At the HSE06 level, a Ge dangling bond (backed by three Ge) with added Cl near the interface of HfO2 on Ge(001) (0.4 Å into the Ge from interface 1, the upper (001) face of Ge against HfO2) (remark: one site in one model; the site was built around H, so may be tight; a lower structure may be missing; not checked against measurements) shows an E<sub>b</sub>(Cl) at constant q = 0 (vs. free Cl atom, E<sub>b</sub> > 0 means bound) of 1.87 eV, an E<sub>bind</sub> (isolated Cl atom reference, E<sub>F</sub> = E<sub>VBM</sub>(Ge), > 0 if bound) of 1.87 eV, an E<sub>bind</sub> (isolated Cl atom reference, E<sub>F</sub> = E<sub>V</sub> + E<sub>g</sub>/2 of Ge, > 0 if bound) of 1.61 eV and an E<sub>b</sub> vs. free Cl atom (E<sub>F</sub> = E<sub>C</sub> of Ge, positive if bound) of 1.28 eV.
According to r²SCAN+rVV10, a substrate-free (10-10) slab of 4 cation planes cut from hexagonal La<sub>2</sub>O<sub>3</sub> (space group P-3m1) (indexed using lattice parameters 3.9, 3.9 and 6.1 Å, 2×1 simulation cell, 2 H<sub>2</sub>O per 48 Å² added to each of the two surfaces) (remark: not checked against measurements; the bare film is only metastable; sensitive to the arrangement of H) has a change in ionization potential relative to the bare film (from the bulk VBM, averaged over both surfaces) of -0.08 eV.
According to PBE0-D3(BJ), the gas-phase reaction Ti(NH2)(OMe)3 → Ti(OMe)3 + NH2 (remark: not checked against measurements) has a reaction entropy at 298 K and 1 bar of 170 J/(mol K).
According to r²SCAN, β-phase Ga<sub>2</sub>O<sub>3</sub> (C2/m) at a doping level of 1.6×10²¹ cm⁻³ (Re substituting for 4.17% of the Ga atoms) (neutral dopants in a periodic cell, adjacent to 6 O, pure-host r2SCAN lattice, site on a mirror plane (m)) (remark: not checked against measurements) has a ⟨Δa/a⟩ expected on full cell relaxation of 0.390 %, a lattice strain along a if the cell were freed of 0.278 %, a relaxed-cell strain along b of 0.676 %, an out-of-plane strain normal to a and b after variable-cell relaxation of 0.217 %, a fractional lattice constant change divided by dopant number density of 2.46 Å^3 and a calculated strain-induced band-gap shift (dopant lattice strain only) of -0.090 eV.
According to HSE06 ΔSCF on r²SCAN+rVV10 geometries, an F atom (bonded to Si; 0.1 Å above the adsorbate-free surface's top heavy atom; one of 3 alike) of intact adsorbed SiF4 on Si(100)-(2×1):H,NH<sub>2</sub> with one of each on every dimer and all NH<sub>2</sub> along the same edge of the row (adsorbate coverage of 0.85 per nm²) (remark: its lab check passed, but had no case like this) has a F 1s binding energy (referenced to the vacuum level of the adsorbate-free surface, calibrated to one measured line) of 690.69 eV.
At the r²SCAN+rVV10 on rev-vdW-DF2 geometries level, an ordered monolayer of the carboxylic acid C7H6O2 (R-COOH → RCOO* + H*, R = phenyl, H* on a surface anion) on clean β-Ga<sub>2</sub>O<sub>3</sub> (010) surface (2.91 molecules per square nanometre, with 2 in the computational cell) (remark: this kind of calculation missed its lab check; such changes were mostly too negative) shows a coating-induced vacuum level shift without band bending of -2.25 eV.
At the PBEsol ΔSCF on r²SCAN+rVV10 geometries level, an O atom (in ClMoO2; bonded to Mo, and to Y of the surface) of reacted MoO2Cl2 (split into ClMoO2 (on O and Y) and Cl (on Y)) on (111) facet of Y<sub>2</sub>O<sub>3</sub> in the bixbyite structure, hydroxylated to 3.1 bridging OH per nm² (adsorbate coverage of 0.52 per nm²) (remark: its lab check passed, but had no case like this; other products may be lower) shows an O 1s binding energy (referenced to the vacuum level of the adsorbate-free surface, calibrated to one measured line) of 534.23 eV and an oxygen 1s core-electron binding energy shift (ΔCEBE) from the same level in the substrate of 1.08 eV.
At the r²SCAN level, the polar Pca2₁ phase of ZrO<sub>2</sub> with 6.25 cat.% Mg and compensating vacancies on 3.12% of O sites ((001) film, 0% biaxial strain, Zr<sub>30</sub>Mg<sub>2</sub>O<sub>62</sub> SQS cell, homogeneous polarization switching via Pbcm with O crossing the cation planes) (remark: the same calculation in r2SCAN+rVV10 missed its lab check; the polar phase is strongly distorted; includes an atom's hop to another site; real films switch at far lower fields) shows an ideal coercive field from the steepest point of the switching energy profile, forward of 21.6 MV/cm and an intrinsic coercive field for backward switching, from the steepest slope of the energy path of 12.7 MV/cm.
According to r²SCAN ΔSCF on r²SCAN+rVV10 geometries, a C atom (in C11H20O2; bonded to 4 C; one of 2 alike) of reacted 2,2,6,6-tetramethyl-3,5-heptanedione (enol) (turned into C12H23O2 (with CH3 from the slab, on Si)) on a-SiO<sub>2</sub> (4.1 Si-CH<sub>3</sub>/nm²) (adsorbate coverage of 0.34 per nm²) (remark: not checked against measurements; one small patch, and a learned potential made the glass; other products may be lower) has a core-level C 1s binding-energy shift (relative to C bonded to 4 C in gaseous Hthd, a mean over 2 such atoms) of -1.11 eV, an initial-state part of the C 1s shift (relative to C bonded to 4 C in gaseous Hthd, a mean over 2 such atoms) of -0.49 eV and a final-state (screening) part of the C 1s shift (relative to C bonded to 4 C in gaseous Hthd, a mean over 2 such atoms) of -0.62 eV.
According to r²SCAN+rVV10, the band of the antisymmetric C-H stretch of CH3 bonded to C (mixed with the C-H stretch of CH bonded to two C and two Mo; one mode per cell) at the reacting site after the step Pt(MeCp)Me3 → Pt(MeCp)Me2* + Me* on Mo(110) (clean) (in-plane cell area of 1.1 nm²) (remark: such values missed their lab check in r2SCAN+rVV10; other bonds also changed, which the equation doesn't show; the product may have lower forms) has a harmonic frequency of 3083 cm⁻¹, an anharmonic frequency (Morse estimate) of 2949 cm⁻¹ and a harmonic band position after H → D exchange of 2283 cm⁻¹.
At the HSE06 ΔSCF on r²SCAN geometries level, the nearest metal to an H on metal at an O vacancy holding two H (charge +2) in amorphous In-Zn mixed oxide with a molar In-to-Zn ratio of 1:2 (remark: not checked against measurements; a learned potential made the glass; without the cell's charged background, about 0.2 eV higher per unit of positive charge) shows an average Zn 2p binding energy shift for 6 sites occupied by Zn, with respect to the Zn average in the defect-free film of 0.48 eV, a Zn 2p BE shift vs. the defect-free film's Zn mean (lowest of 6 Zn sites) of 0.37 eV and a XPS binding-energy shift of Zn 2p from the zinc average in the defect-free film (highest value among 6 sites where the probed atom is Zn) of 0.70 eV.
According to r²SCAN, Ni impurity in niobium(IV) carbide (NbC) (space group Fm-3m) (chemical potentials bounded by the elemental phases or spontaneous vacancy formation, competing compounds not considered) (remark: not checked against measurements; this route is in doubt) has an activation energy for interstitial diffusion at equilibrium under Nb-rich conditions, referenced to the most stable site of 4.30 eV and an activation energy for interstitial diffusion at equilibrium under C-rich conditions, referenced to the most stable site of 4.24 eV.
According to HSE06 (relaxed in HSE06), a single water molecule incorporated molecularly or as two hydroxyl groups in amorphous indium gallium zinc oxide (In:Ga:Zn = 1:4:1) (averaged over sites adjacent to cavities, Fermi level at the CBM, with respect to gaseous H₂O) (remark: a learned potential made the glass; not checked against measurements, and a related check on crystals missed; without dispersion) has an E<sub>f</sub> for the hydroxyl-pair configuration, charge 0 of -0.47 eV and a formation energy of the undissociated molecule at charge 0 of -0.17 eV.
According to BEEF-vdW on rescaled rev-vdW-DF2 geometries, the Si-terminated TaSi<sub>2</sub>(10-12) surface covered by a layer of F atoms (4.9 F/nm²) (remark: the same calculation in rev-vdW-DF2 missed its lab check on pure metals) has an integral adsorption energy per F atom relative to gaseous HF − ½ H<sub>2</sub>, negative if exothermic of -1.23 eV.
At the LAK on r²SCAN geometries level, an O atom (bonded to 2 In and 2 Zn; 2.68 Å from the defect) at an O vacancy holding one H (charge +1; as H on metal; the missing O was bonded to 1 In and 3 Zn; nearest metals Zn at 1.8 Å, In at 2.1 Å, Zn at 2.5 Å, Zn at 2.6 Å and Zn at 2.9 Å) in amorphous In-Zn mixed oxide with a molar In-to-Zn ratio of 1:3 (remark: such values missed their lab check; a learned potential made the glass) shows a ¹⁷O NMR quadrupolar coupling parameter C_Q of 3.68 MHz.
At the PBEsol (partly with r²SCAN force constants) + T-matrix and Boltzmann transport level, the F<sub>Te</sub> defect in sphalerite zinc telluride (charge state +1, off-center F, free-carrier scattering neglected, defect concentration 1×10²⁰ cm⁻³) (remark: the same calculation in r2SCAN missed its lab check on dopants that give free carriers; the defect's scattering is probably a little low) shows a κ<sub>lat</sub> at 300 K with boundary scattering (L = 20 nm) of 1.99 W m-1 K-1, a κ<sub>lat</sub> at 300 K with boundary scattering (L = 100 nm) of 3.25 W m-1 K-1 and a κ<sub>lat</sub> at 300 K with boundary scattering (L = 1000 nm) of 5.08 W m-1 K-1.
At the optB88-vdW//rev-vdW-DF2 level, CH<sub>3</sub> on acac-precovered Ir(211) (1.6 acac/nm²) (1.82 nm² cell, acac: acetylacetonate) (remark: the same calculation in rev-vdW-DF2 missed its lab check on clean surfaces; the layer has a lower arrangement that the search missed; the search may have missed a lower arrangement of the layer; the clean surface's cell may differ in width) shows an adsorption energy relative to that on the clean surface (positive = destabilized) of 0.07 eV.
According to HSE06 on r²SCAN geometries, MgZnO<sub>2</sub> (Pmc2₁) with 12.5% W substitution for Zn (2.6×10²¹ cm⁻³) (long-range-ordered alloy, q = 0 dopant with periodic images, r2SCAN lattice of the undoped host, site point group m, no SOC) (remark: not checked against measurements; the host is distorted throughout the cell; another form is close in energy, and other methods may prefer it; the valence band edge is ill-defined) has a band-center energy of the second-lowest W d level in the minority-spin conduction band, referenced to the VBM of 8.27 eV, a lower edge of the second-lowest minority-spin W d band in the conduction band relative to the VBM of 7.75 eV, a top of the second-lowest minority-channel W d-like state in the conduction band above the VB edge of 8.95 eV, an occupation of the second-lowest resonant W d level in the conduction band, spin-minority channel of 0.0 % and a localisation on W of the next-to-lowest minority-spin W d level in the conduction band of 34 %.
According to HSE06, polar orthorhombic (Pca21) Hf0.5Zr0.5O2 with Y on 3.12% of the cation sites and F on 1.56% of the anion sites (stress-free, one quasi-random Zr16Hf15YO63F cell) (remark: not checked against measurements) has a cell parameter a of 5.265 Å, a lattice constant b of 5.056 Å and a lattice constant c of 5.085 Å.
According to r²SCAN, Ca on Al's site next to a vacancy of N in wurtzite AlN (space group P63mc) (net spin 0 μB at charge +2 and 1 μB at charge +1) (remark: such energies were too low in their lab check) has a photon energy of vertical emission on electron capture at charge +2, if radiative of 2.91 eV and a vertical hole photoionization energy of the defect in charge state +2 of 1.99 eV.
At the PBEsol on HSE06 geometries level, the Au<sub>Al</sub> defect in sapphire (aluminium oxide) (charge -1, spin 1/2, about C1 symmetry, nucleus: O with 3 Al at 1.81 to 1.93 Å and 1 Au at 2.05 Å, 2.05 Å from the atom with the most spin) (remark: the sign means little, as η is near 1) shows a quadrupolar coupling constant χ of oxygen-17 of -2.76 MHz.
At the r²SCAN+rVV10 level, a top Mg atom (originally bonded to 5 F) carrying 1 tfac (the surface has 1 F fewer; tfac = trifluoroacetylacetonate) on MgF<sub>2</sub>(110) (surface area of 1.58 nm² per cell) shows a Bader charge of the Mg atom of 1.80 e, a combined Bader charge of the ligands of -0.88 e, an outward displacement of the Mg atom of 0.18 Å, a shortest Mg–surface bond length of 2.00 Å and a number of remaining Mg–surface bonds of 5.
At the r²SCAN level, wurtzite-type ZnS with cadmium substituted on 33.3% of the cation sites (0 GPa, one Zn<sub>32</sub>Cd<sub>16</sub>S<sub>48</sub> quasirandom supercell, lowest of the unconstrained ferroelectric switching paths found, 48 formula units) (remark: not checked against measurements) shows a ferroelectric switching energy barrier of 73.8 meV per formula unit.
According to transition-state theory on PBEsol with r²SCAN+rVV10's prefactor, a single Co adatom on Ta(110) with Sb in a quarter of its top layer (remark: not checked against measurements; the adatom is metastable, as it's lower once it enters or rearranges the surface; the adatom is partly embedded, or the surface buckles under it; functionals disagree on its spin; the added element's arrangement is assumed) has a jump rate per path along the easiest diffusion direction at 25 °C of 0.0010 s⁻¹, a jump rate per path along the easiest diffusion direction at 100 °C of 1.5 s⁻¹, a jump rate per path along the easiest diffusion direction at 250 °C of 5600 s⁻¹ and a jump rate per path along the easiest diffusion direction at 400 °C of 550000 s⁻¹.
According to ωB97M-V/SMD//B3LYP-D4 with 12 explicit outer waters, the complexation reaction [Fe(C<sub>2</sub>H<sub>8</sub>N<sub>2</sub>)<sub>2</sub>(H<sub>2</sub>O)<sub>2</sub>]³⁺ + C<sub>2</sub>H<sub>8</sub>N<sub>2</sub> = [Fe(C<sub>2</sub>H<sub>8</sub>N<sub>2</sub>)<sub>3</sub>]³⁺ + 2 H<sub>2</sub>O in water (ligand, in any protonation state: ethylenediamine) (remark: this method missed its lab check; the method's mean absolute error on like measurements is 2.5 log units; a structure keeps a stray imaginary mode) has a base-10 logarithm of the binding constant K at 25 °C of 12.6 and a standard Gibbs free energy of reaction at 25 °C of -71.9 kJ/mol.
According to harmonic transition-state theory on RPBE//rev-vdW-DF2, the ring opening of adsorbed cyclo[C(CF<sub>3</sub>)CHC(CF<sub>3</sub>)OSiO] to SiOC(CF<sub>3</sub>)(CHC(CF<sub>3</sub>)(O))* on Cu(111) (remark: only an estimate, as no saddle converged) has a log10 k<sub>fwd</sub> (s⁻¹) at 200 °C of -6.5, a log10 k<sub>fwd</sub> (s⁻¹) at 300 °C of -3.1, a log10 k<sub>fwd</sub> (s⁻¹) at 400 °C of -0.7 and a log10 of the reverse rate constant in s⁻¹ at 300 °C of 13.1.
At the r²SCAN+rVV10 level, a surface Ru atom (bonded to 9 Ru, and to C of the adsorbate; 0.1 Å above the adsorbate-free surface's top heavy atom) beside intact adsorbed Co(CO)3(NO) on Ru(0001) (clean surface) (adsorbate coverage of 0.99 per nm²) (remark: partly dissociated, with a bond stretched by over 18%) shows a min. Ru-Ru bond distance of 2.63 Å, a longest Ru–Ru bond length of 2.76 Å and a Ru–C(ads) bond length of 2.10 Å.
At the rev-vdW-DF2 level, the reaction Al(N(CH3)2)(Me-amd)* → Al(Me-amd)* + N(CH3)2* on Al/Ru-terminated RuAl(110) (Me-amd: N,N'-dimethylacetamidinate) (remark: this method puts whole depositions too far uphill) shows an energy of reaction with all species adsorbed separately of 0.47 eV.
According to r²SCAN, a Ga atom (bonded to 5 O; 3.63 Å from the defect) at interstitial H (charge -1; as a hydroxyl; nearest metals In at 2.5 Å, Ga at 2.6 Å, Ga at 2.6 Å, In at 3.0 Å and Ga at 3.2 Å) in amorphous In-Ga mixed oxide with a molar In-to-Ga ratio of 1:5 (remark: not checked against measurements; a learned potential made the glass; metals trap two of the electrons, and in HSE06 such forms are almost never as stable as charge +1; without the cell's charged background, about 0.2 eV higher per unit of positive charge; with the core hole its sign may differ) has a Ga 1s binding energy shift without final-state effects, relative to the Ga average in the defect-free film of 0.79 eV and an initial-state Ga 1s core-level shift (CLS) from the same atom's binding energy in the pristine structure of 0.02 eV.
At the harmonic transition-state theory on RPBE//rev-vdW-DF2 level, AlCl2F(a) → AlCl2(a) + F(a) on the Al-terminated (10-11) face of Ni2Al3 shows a log10 k<sub>fwd</sub> (s⁻¹) at 200 °C of 7.8, a log10 k<sub>fwd</sub> (s⁻¹) at 300 °C of 8.7, a log10 k<sub>fwd</sub> (s⁻¹) at 400 °C of 9.4, a base-10 logarithm of the per-site reverse rate constant in s⁻¹ at 300 °C and unit coverages of 10.2 and a log10 of the fraction of gas-phase collisions with the surface that lead to reaction at 300 °C of 0.0.
According to r²SCAN, a single Br atom inserted into amorphous W<sub>2</sub>N (mean of per-cell values, equilibrium occupation probability of 0.5 for the minimum-energy site, ideal gaseous Br<sub>2</sub>) (remark: not checked against measurements; the glass itself settled at a site, which makes this unsure; a most stable site has a host atom moved to another place, and a lower one may have been missed; a site's energy may be too low, if the glass itself settled; a learned potential made the glass) has a log₁₀(p/bar) of the gas at 25 °C of 41.9, a log₁₀(p/bar) of the gas at 100 °C of 35.4 and a log₁₀(p/bar) of the gas at 400 °C of 23.7.
According to PBE0-D3(BJ) on r²SCAN+rVV10 geometries, the reaction Ge-Ge + HCl → Ge-Cl + H-Ge of one molecule with one Ge-Ge bond in amorphous GeSe (at one 2.58 Å bond picked for a low transition state, with the attacked Ge bonded to 3 Se and 1 Ge, and the leaving Ge to 1 Se and 2 Ge at angles of 93° and 97° to the bond) (remark: the same calculation in r2SCAN+rVV10 missed its lab check on reaction energies; a learned potential made the glass; the attacked bond doesn't fully break) has a reaction energy relative to the gas-phase molecule and the pristine glass (negative = exothermic) of 0.25 eV.